r²SCAN + SOC run on C1 Rh3 Sc1 (space group Pm3̄m, no. 221), positive charge carriers (holes) (remark: The undoped crystal's own electrons and holes change the coefficient by 10 μV/K or more up to 10²⁰ per cm³ at 300 K, up to 10²¹ at 600 K and up to 10²¹ at 900 K, and the second set's often at heavier doping and lower temperature too. Those values hang on the overlap, and on giving electrons and holes the same relaxation time. r2SCAN can close a real gap. HSE06 gives these bands no gap) finished: Seebeck coefficient at 900 K and a carrier concentration of 1e+18 cm⁻³ = 37 uV/K, Seebeck coefficient at 900 K and a carrier concentration of 1e+19 cm⁻³ = 39 uV/K, Seebeck coefficient at 900 K and a carrier concentration of 1e+20 cm⁻³ = 50 uV/K, Seebeck coefficient at 900 K and a carrier concentration of 1e+21 cm⁻³ = 118 uV/K
DFT-r2SCAN run on CuInMo2O8 (space group C2/c), at 300 K finished: median phonon group velocity (heat-carrying modes, minimum-κ direction) = 1.9 km/s, median τph (heat carriers, lowest-κ direction) = 7.6 ps